At the optB88-vdW level, CoCuInSb in Pmn2_1, No. 31 (+1.2% biaxial strain in the (001) plane) shows a D(E) averaged from about 0.2 eV below to about 0.2 eV above EF of 0.665 states/eV per atom.
At the DFT-r2SCAN level, ordered NbAs0.5P0.5 in Imm2, No. 44 (remark: doubtful) shows a D(E) averaged from about 0.2 eV below to about 0.2 eV above EF of 0.153 states/eV per atom.
According to DFT (LDA), ordered ZrS0.5Se1.5 in P3m1, No. 156 (on the lattice of Mo2SSe3) has a D(E) averaged from about 0.2 eV below to about 0.2 eV above EF of 0.666 states/eV per atom.
At the DFT (LDA) level, Ba2O6OsZn in Fm-3m, No. 225 (at 3 GPa) shows a D(E) averaged from about 0.2 eV below to about 0.2 eV above EF of 0.592 states/eV per atom, a spin polarization ratio near the Fermi energy of 47.91 % and a maximum local spin moment of 0.888 Bohr magnetons.
According to DFT-PBEsol, IrO4W in Cmmm, No. 65 (at 5 GPa) has a D(E) averaged from about 0.2 eV below to about 0.2 eV above EF of 0.261 states/eV per atom.
According to DFT (LDA), NaSSeTi in Pmm2, No. 25 has a D(E) averaged from about 0.2 eV below to about 0.2 eV above EF of 0.811 states/eV per atom, a spin polarization ratio near the Fermi energy of 46.23 % and a maximum local spin moment of 0.630 Bohr magnetons.
At the DFT-r2SCAN level, BInNSb in Cm, No. 8 (remark: doubtful) shows a D(E) averaged from about 0.2 eV below to about 0.2 eV above EF of 0.154 states/eV per atom.
At the DFT-PBEsol level, WC-type MoP (at 2.5 GPa) shows a D(E) averaged from about 0.2 eV below to about 0.2 eV above EF of 0.376 states/eV per atom and a Fermi-surface average of vF of 6.402 10⁵ m/s.
According to DFT (LDA), Heusler InNi2Ti (+1.5% biaxial strain in the (001) plane, other dimensions held) has a D(E) averaged from about 0.2 eV below to about 0.2 eV above EF of 0.861 states/eV per atom, a Fermi-surface average of vF of 2.797 10⁵ m/s, an energy difference ΔE with respect to the unstrained lattice of 7.125 meV/atom and a mean in-plane stress σ∥ (positive = tensile) of 5.421 GPa.
According to revPBE, C2MgTl2 in P-3m1, No. 164 has a D(E) averaged from about 0.2 eV below to about 0.2 eV above EF of 0.343 states/eV per atom.
According to PW91, As2In2ScTa in F222, No. 22 (+2.25% biaxial strain in the (001) plane) has a D(E) averaged from about 0.2 eV below to about 0.2 eV above EF of 0.555 states/eV per atom, an energy difference ΔE with respect to the unstrained lattice of 10.35 meV/atom and a mean in-plane stress σ∥ (positive = tensile) of 3.496 GPa.
According to DFT-PBE, HfTi3Si4 in Pm (+0.5% biaxial strain in the (001) plane) has a D(E) averaged from about 0.2 eV below to about 0.2 eV above EF of 0.284 states/eV per atom.